Simulation summary

Task: estimate the r²SCAN+rVV10 result for the (101) surface of SrAgBi (Pnma).
Answer: surface energy 0.69 J/m2

Task: estimate the DFT (r2SCAN) result for Li5MgNi2ScIrO10 (C2).
Answer: shear modulus of elasticity 88 GPa and Young's modulus 213 GPa

Task: estimate the DFT (r2SCAN) result for Ti5VCrBi (Pmm2).
Answer: magnetic moment 0.00 Bohr magnetons per atom

Task: estimate the DFT (r2SCAN) result for the (100) surface of Ca3YAlTi3O12 (P1).
Answer: surface energy 1.36 J/m2

Q: What does DFT (r2SCAN) give for Mg2Si2As3P (C2)?
A: The average volume per atom is 22.7 Å3/atom.

Q: What does DFT (r2SCAN) give for MgNb (P4/nmm)?
A: The ρ is 4.77 g/cm3, the E_compound − E_competing phases is 20 meV per atom, the cohesive energy (E_coh) is 4.05 eV per atom and the N(EF) is 0.87 per eV per atom.

Q: What does DFT (r2SCAN) give for a (14-50) slab of Ta6Ni7Sn7 (R3) (without spin polarization)?
A: The surface energy is 1.88 J/m2.

Q: What does DFT (r2SCAN) give for Zr2TiN4 (Pnma) (no spin)?
A: The ρ is 6.06 g/cm3 and the cohesive energy (E_coh) is 6.75 eV per atom.

Experimentally, the (110) surface of InAs (F-43m) has an ionisation energy of 5.31 eV (single crystal, (110) face, 2.5e+15 carriers per cm³, 300 K, photoelectric emission).
Q: What does r²SCAN+rVV10 give for the (110) surface of zinc-blende InAs (F-43m)?
A: The E_vac − E_VBM is 5.10 eV.

Q: What does DFT (r2SCAN) give for TiCo3 (I4/mmm)?
A: The shear modulus of elasticity is 48 GPa and the Young's modulus is 133 GPa.

Q: What does DFT (r2SCAN) give for YMnCoSi2 (I-4m2) (remark: the magnetic order is undecided)?
A: The maximum on-site magnetic moment is 2.99 Bohr magnetons, the volume magnetization μ0M is 0.53 T, the magnitude of the spin polarisation P at the Fermi energy is 68 % and the energy by which FM order is favored over the best competing order is 3 meV per magnetic atom.

Q: What does DFT (r2SCAN) give for Mn5Ga3Ge2 (Cmcm) (remark: the magnetic order is undecided)?
A: The magnetic moment is 0.00 Bohr magnetons per atom.

Q: What does r²SCAN+U, by a search for non-collinear orders give for NbMoO4 (Cmmm)?
A: The net magnetisation with non-collinear spins allowed is 0.00 μB per formula unit.

Q: What does DFT (r2SCAN) give for VWNi2 (P-1)?
A: The average volume per atom is 12.4 Å3/atom.

Task: estimate the DFT (r2SCAN) result for Y4MnN5 (Pmmn).
Answer: average volume per atom 13.7 Å3/atom

Q: What does DFT (r2SCAN) give for a (10-1) slab of Sc4PtSi4 (C2/m)?
A: The work function Φ is 3.40 eV.

Task: estimate the r²SCAN+U result for MgVO2 (Pmmn).
Answer: shear modulus of elasticity 120 GPa and Young's modulus 293 GPa

Q: What does hybrid DFT (HSE06) give for CrS (P21/c)?
A: The magnetic moment is 0.00 Bohr magnetons per atom.

Q: What does r²SCAN+rVV10 give for Zn2CrS4 (Cm)?
A: The average volume per atom is 18.7 Å3/atom.

Q: What does diffusion Monte Carlo on cohesion (with LDA's fixed nodes) give for Ca2NI (R-3m)?
A: The atomisation energy per atom calculated with diffusion QMC is 3.84 eV per atom.

Task: estimate the r²SCAN+rVV10 result for MnCu4C2S2 (P1).
Answer: ρ 5.13 g/cm3, E_compound − E_competing phases 73 meV per atom and N(EF) 0.08 per eV per atom

Task: estimate the r²SCAN+U result for CuAl2O4 (P42/mcm).
Answer: shear modulus of elasticity 40 GPa and Young's modulus 109 GPa

Q: What does r²SCAN+U+rVV10 give for CuCrF7 (C2/m)?
A: The magnetic moment is 0.00 Bohr magnetons per atom.

Q: What does r²SCAN+rVV10 give for NiBSb2 (I4/mmm)?
A: The calculated bandgap is 0.00 eV.

Q: What does G0W0@r²SCAN give for GaGeO3 (P-31m)?
A: The calculated difference between the direct and fundamental G0W0 band gaps without excitonic effects is 0.07 eV.

Q: What does r²SCAN+rVV10 give for ZrRu2O7 (P21/c)?
A: The ΔHf is -1.86 eV per atom.

Task: estimate the DFT (r2SCAN) result for YAlB2O6 (C2/c).
Answer: ρ 4.50 g/cm3, E_compound − E_competing phases 49 meV per atom and cohesive energy (E_coh) 6.84 eV per atom

Q: What does r²SCAN+rVV10 give for Ru2P2Se (P63/mmc)?
A: The magnetic moment is 0.00 Bohr magnetons per atom.

Task: estimate the r²SCAN+U result for BeMnO2 (P41212).
Answer: magnetic moment 0.00 Bohr magnetons per atom

Task: estimate the DFT (r2SCAN) result for Sc6Ni8Ir8Si7 (Fm-3m).
Answer: ρ 10.28 g/cm3, cohesive energy (E_coh) 6.08 eV per atom and N(EF) 0.48 per eV per atom

Task: estimate the DFT (r2SCAN) result for Zr2CrAg (I4/mmm).
Answer: average volume per atom 20.1 Å3/atom

Task: estimate the r²SCAN+U result for FeO3 (I222).
Answer: ρ 3.24 g/cm3 and E_compound − E_competing phases 335 meV per atom